According to RPBE, Cl grain-boundary diffusion in the Σ = 11 (113)[1$\bar{1}$0] symmetric tilt GB of FCC Ag (remark: the same calculation in r2SCAN missed its lab check) has a segregation energy relative to the most stable site in bulk Ag (negative = favourable) of -0.19 eV.

At the DFT (r2SCAN) level, an N atom (bonded to 1 C at 1.39 Å, 2 Ti at 1.99 to 2.27 Å and 1 Ta at 2.21 Å; bonded to the added C; 1.4 Å outside the electrode's outer plane) at C on O's site (in the electrode's outer plane) in a stack of TiN(001)/a-Ta$_2$O$_5$/TiN(001) (+5.2 O/nm²) (remark: one small model of the interface; includes a wider rearrangement of the stack; atoms move off their sites) shows a ground-state QTAIM charge of N of -1.39 e.

According to r²SCAN+rVV10 on rev-vdW-DF2 geometries, an ordered monolayer of the alcohol C12H26O (R-OH → RO* + H*, R = dodecyl, H* on a surface anion) on pristine (010) surface of β-Ga$_2$O$_3$ (Γ = 1.46 molecules nm⁻², 1/cell) (remark: not checked against measurements; the uncoated surface has a lower, rebuilt form; includes a rearrangement of the surface) has a reaction energy per molecule relative to the uncoated surface and gas-phase molecules (negative = favorable) of -3.54 eV.

According to rev-vdW-DF2 with HSE06 band edges, the C interstitial in InAl$_3$As$_4$ in P$\bar{4}$3m (ordered alloy, chemical potentials referenced to the elemental phases) (remark: a lower state may be missing; not checked against measurements) has a defect formation energy at mid-gap of 4.04 eV and an equilibrium charge state for a mid-gap Fermi level of 0.00 e.

At the HSE06 on r²SCAN geometries level, an O atom (bonded to 4 In; 2.77 Å from the defect) at interstitial H (charge -1; as H on metal; nearest metals In at 1.9 Å, In at 2.0 Å, In at 2.9 Å, In at 3.1 Å and In at 3.3 Å) in indium zinc oxide (amorphous, 5 In per 1 Zn) (remark: such values missed their lab check; a learned potential made the glass; usually not the lowest form at this charge; includes a lasting rearrangement of the glass) shows a ¹⁷O NMR quadrupolar coupling parameter C_Q of 2.84 MHz.

At the ωB97M-V/SMD//B3LYP-D4 level, the aqueous cleavage of the Zn-O bond of Zn(OH)(H2O)2-OZn(OH)(H2O)2 (a cluster model of an oxide of In, Ga, Zn or Sn, such as IGZO or ITO) by H2PO4⁻ (3 further explicit waters, etchant at 1 mol/L, a path on which the metal first binds the new group) (remark: this method missed its lab check; the metal has fewer neighbors than in many solids, so may react far more easily than its film; the metal may hold too few waters; ωB97M-V's barriers on metals are below measured ones; forms with a further bridge, which can be much lower, were left out) shows a Gibbs free energy barrier at 25 °C (largest rise from the reactants or any preceding minimum) of 21.8 kJ/mol and a decadic logarithm of the Eyring–Polanyi rate per bond in s⁻¹ at 25 °C with etchant at 1 mol dm⁻³ of 9.0.

According to r²SCAN-D4/SMD//B3LYP-D4 with no outer waters, the aqueous conversion of [Ru(C2O4)2(H2O)2]²⁻ (octahedral, singlet, ligand bound by 4 carboxyl O) to [Ru(C2O4)2(H2O)3]²⁻ (octahedral, singlet, ligand bound by 3 carboxyl O) (balanced by liquid water; ligand, in any protonation state: oxalate) (remark: not checked against measurements) has a ΔG⦵ at 25 °C of 30.3 kJ/mol.

At the HSE06//r²SCAN+rVV10 level, the reaction HBr(g) → Br(surface) + 1/2 H2(g) on initially bare InP(110), after adsorbing 12.2 Br per nm² (1.47 nm² cell) (remark: r2SCAN+rVV10 missed its lab check on metals; a rebuilt layer, which a real surface needn't reach) shows an integral reaction energy at this coverage, averaged from zero coverage of -0.62 eV.

At the LDA on r²SCAN+rVV10 geometries level, the Pt(111)/w-Al$_{0.67}$Sc$_{0.33}$N(0001)/Pt(111) capacitor in short circuit (8 cation planes thick, ordered alloy with zigzag chains of the rarer cation, fcc Pt strained to fit the film, abrupt single-domain model, with Sc in place of all the outermost cations at its top interface) (remark: not checked against measurements; a band edge may be pinned at the Fermi level; such voltages were far off in lab checks, mostly with the wrong sign) shows a built-in potential V$_{bi}$ (n-type Schottky barrier at the top electrode minus that at the bottom, at D = 0) of 0.57 V.

According to transition-state theory on RPBE//r²SCAN+rVV10, the reaction NH2N(CH3)2(g) → NH2* + N(CH3)2* (dissociative adsorption; NH2 goes to the N atom and N(CH3)2 to the Ga atom) at two top atoms that face each other across a trough (bare Ga and bare N) on clean (10$\bar{1}$0) surface of GaN (surface cell area 1.32 nm²) (remark: r2SCAN+rVV10 missed its lab check on barriers) has a log rate (base 10, s⁻¹ per free site) with the gas at 1 Torr as the initial state, at 700 °C of -5.1, a log rate (base 10, s⁻¹ per free site) with the gas at 1 Torr as the initial state, at 900 °C of -3.9, a log rate (base 10, s⁻¹ per free site) with the gas at 1 Torr as the initial state, at 1100 °C of -3.0, a log10 of the rate coefficient in s⁻¹ for crossing the barrier out of the adsorbed state at 700 °C of 3.5, a log10 of the rate coefficient in s⁻¹ for crossing the barrier out of the adsorbed state at 900 °C of 5.4 and a log10 of the rate coefficient in s⁻¹ for crossing the barrier out of the adsorbed state at 1100 °C of 6.8.

At the rev-vdW-DF2//r²SCAN+rVV10 level, the etch step (*O)SiF3 + HCl(g) + H2O(g) → *OH + H2O(g) + SiClF3(g) (HCl breaking the last Si-O back bond, with H2O as the proton's relay; once the site has reacted with 2 HF) on α-cristobalite SiO2(101) with 4.9 single silanols per nm² (1.63 nm² cell) (remark: not checked against measurements; a proton is already shared or passed in the adsorbed state) shows a simultaneous adsorption energy of both reactant molecules (below zero when bound) of -1.12 eV.

According to rev-vdW-DF2//r²SCAN+rVV10, the reaction PH3(g) → PH2* + H* (dissociative adsorption; PH2 goes to the Ga atom and H to the P atom) at two bonded surface atoms (bare Ga and bare P) on clean GaAs(110) (1.35 nm² cell) (remark: r2SCAN+rVV10 missed its lab check on barriers) has a surface reaction barrier from the adsorbed reactant, E$_{act}$ of 1.16 eV, a transition state energy with respect to the isolated reactants of 0.48 eV and a reverse barrier of 1.24 eV.

At the LC-ωPBE-D3(BJ)/SMD//B3LYP-D4 level, the aqueous cleavage of the Si-O bond of Si(OSiH3)3-OH (a cluster model of SiO2) by water (helped by ethylenediamine) (3 further explicit waters, etchant at 1 mol/L, associative path) (remark: this method missed its lab check) shows a Gibbs free energy of association of the separated reactants into the reactant complex at 25 °C of -10.1 kJ/mol, a first transition-state free energy with respect to infinitely separated reactants (silicon–oxygen bond formation and hydrogen transfer, 25 °C) of 45.2 kJ/mol, a ΔG for forming the first intermediate, an adduct, from the separate reactants at 25 °C of 38.3 kJ/mol, a second-intermediate free energy referenced to the free reactants (adduct, 25 °C) of 17.5 kJ/mol, a free energy of the H-transfer transition state TS3 relative to the isolated reactants at 25 °C of 40.8 kJ/mol and a Gibbs free energy change for forming the third intermediate (adduct) from the isolated reactants at 25 °C of 38.5 kJ/mol.

According to RPBE//rev-vdW-DF2, the reaction CH2N(CH2)CH2* → CH2NCH2* + CH2* on Al/Cu-terminated η2-CuAl(001) (axes b < c < a) (remark: a much lower path may exist) has a forward activation barrier from the adsorbed reactant of 1.70 eV.

At the B3LYP-D4/C-PCM level, the intermediate in the aqueous cleavage of the Si-Br bond of Si(SiH3)3-Br (a cluster model of silicon after a halogen's etch) by F⁻ (2 further explicit waters, etchant at 1 mol/L, associative path; at this point: adduct) shows a Si-Br bond distance (bond to the leaving group) of 2.940 Å, a silicon–fluorine distance in the new bond of 1.719 Å and an angle subtended at the central atom by the added group and the leaving group of 179 °.

At the HSE06-D3(BJ)//r²SCAN+rVV10 level, the ligand transfer F* + AlCl2(CH3) → Cl* + AlFCl(CH3), which hands Cl to a top Zr atom (originally bonded to 5 F and 3 O) on fluorinated monoclinic ZrO2(-111), with 18.0 F per nm² (1.33 nm² cell) (remark: r2SCAN+rVV10 missed its lab check on barriers; a higher saddle may lie on the way; the barrier may be largely the molecule's release from another site; the starting site has a lower form; the surface is metastable, as it has a lower form) shows a forward activation barrier starting from the adsorbed reactant of 0.57 eV, a TS energy relative to separated reactants of -1.01 eV and a reverse activation energy from the adsorbed products of 0.53 eV.

At the HSE06 on r²SCAN geometries level, a Ga atom (with a share of the trapped electrons; neighbours O at 1.88, 1.90 and 1.93 Å; nearest metal In at 2.70 Å; 1.42 Å from the defect) at an O vacancy (charge 0; the missing O was bonded to 1 In and 3 Ga; nearest metals Ga at 1.4 Å, In at 2.0 Å, Ga at 2.3 Å, Ga at 2.6 Å and Ga at 3.5 Å) in amorphous indium gallium zinc oxide with an atomic ratio of In:Ga:Zn = 1:2:1 (remark: such values missed their lab check; a learned potential made the glass) shows a ⁷¹Ga quadrupole coupling constant (C_Q) of 15.6 MHz and an EFG tensor asymmetry of 0.48.

At the PBEsol on HSE06 geometries level, a defect pair of a Mg substitutional on Al and a C substitutional on O in alpha-Al$_2$O$_3$ (spin-1 center in the -1 charge state, symmetry close to C1) (remark: such values missed their lab check; not corrected for spin contamination; values under 150 MHz may be the supercell's) shows a D$_{SS}$ of 19445 MHz and a magnitude of the spin-spin contribution to the fine-structure parameter E of 130 MHz.

At the harmonic transition-state theory on RPBE//rev-vdW-DF2 level, the splitting of adsorbed SiH$_2$N(C(CH$_3$)(NCH$_3$))(CH$_3$) into surface-bound SiH$_2$ and N,N'-dimethylacetamidinate fragments on the CoSi$_2$(110) face terminated by both cobalt and silicon (Me-amd: N,N'-dimethylacetamidinate) shows a log10 of the forward rate coefficient in s⁻¹ at 200 °C of 9.9, a log10 of the forward rate coefficient in s⁻¹ at 300 °C of 10.5, a log10 of the forward rate coefficient in s⁻¹ at 400 °C of 11.0 and a common logarithm of the rate constant of the back reaction in s⁻¹ per site, at 300 °C and unit coverages of 5.2.

According to PBEsol on r²SCAN geometries, interstitial In in TiC in Fm-3m (remark: not checked against measurements; it pushes an atom of C off its site) has a solution energy of In relative to bulk In of 8.71 eV.

At the RPBE//r²SCAN+rVV10 level, the removal of one surface atom as GeF(g) on Ge(111), H-capped at every top Ge atom, with F in place of 2.4 H per nm² (surface unit cell of 1.25 nm²) (remark: not checked against measurements; an upper bound) shows a ΔE$_{removal}$ at the most favorable site found, with any ligands drawn from the surface of 3.45 eV.

At the ωB97M-V/SMD//B3LYP-D4 level, the second intermediate in the aqueous cleavage of the Si-Si bond of SiH2-Si on an edge of a ten-atom cage cut from silicon and capped with H, as on a (100) face (a cluster model of silicon) by NH2O⁻ (3 further explicit waters, etchant at 1 mol/L, associative path; at this point: with the bond broken and a new group on the center) shows a WBI(Si–Si_leaving) of 0.39, a partial charge on the central Si from IAO population analysis of 0.70 e, a net atomic charge of the leaving Si from IAO population analysis of -0.27 e and a Wiberg bond order of the new Si–O bond of 0.54.

According to RPBE ΔSCF on r²SCAN+rVV10 geometries, a Cl atom (bonded to Si, and to Ru of the surface) of intact adsorbed SiMeCl3 on Ru(0001) with one hcp-bound O atom per four top-layer Ru atoms (2×2 periodicity) (surface coverage 0.99 nm⁻²) (remark: its lab check passed, but had no case like this; at best metastable, as a reacted form is lower) has a BE(Cl 2p3/2) relative to the Fermi edge with single-line experimental calibration of 199.99 eV.

According to DFT (r2SCAN), CoAl in Pm$\bar{3}$m (isotropic in-plane tensile strain, (110) orientation, out-of-plane lattice spacing optimized) (remark: run without spin, though a magnetic state lies lower at the highest stress) has a length of the most stretched Co–Co bond at 0% biaxial strain of 2.820 Å, a length of the most stretched Co–Co bond at 0.8% biaxial strain of 2.842 Å, a length of the most stretched Co–Co bond at 2% biaxial strain of 2.876 Å, a length of the most stretched Co–Co bond at 4% biaxial strain of 2.933 Å, a length of the most stretched Co–Co bond at 6% biaxial strain of 2.989 Å and a length of the most stretched Co–Co bond at 8% biaxial strain of 3.045 Å.